Simulation summary

VAu3 (P4/nmm, #129), (1 0 0) face, slab thickness = 9.3 Å / PET-OMAD-S (machine-learned potential) / surface energy 1.55 J/m²
Ca3STe2 (P63/mmc, #194) / GGA-PBEsol / elastic Debye temperature 273.6 K
Zr6FeBi2 (P31m, #157), neutral Zr-on-Bi antisite, vs. pure elements, 27 atoms/cell / r2SCAN meta-GGA / formation energy 2.12 eV
Ba2SiS4 (Ama2), neutral Ba vacancy (11-fold site), 28-atom cell / DD-PBE0 / computed widest gap near the Fermi level 2.772 eV / computed gap between filled and empty levels 1.600 eV / net spin moment of the cell 2 μB / largest spin moment on one atom 0.396 μB
Fr4OCl2 (I4/mmm), (100) surface, 11.6 Å film / r2SCAN+D4 / electron affinity 1.09 eV
Hf3GaC (Cmcm, #63), neutral vacant C site, vs. pure elements, 30 atoms/cell / HSE06 hybrid DFT (remark: doubtful: it includes the strain energy of another functional's geometry) / formation energy 2.98 eV
Ta2MoO6 (P42/mnm), (001) surface, 12.8 Å film / r2SCAN meta-GGA / mean distance to the nearest neighbour 1.970 Å / distance between the film's outermost nuclei 11.54 Å / shortest distance between two atoms 1.930 Å
AgCd2GaO4 (I-42m, #121), Cl atom occupying an O lattice site, 1/16 substitution / r2SCAN meta-GGA / lattice constant a 5.220 Å / lattice constant c 9.028 Å / mean distance from the doped site to its nearest neighbour 2.403 Å / change in volume per atom 3.752 %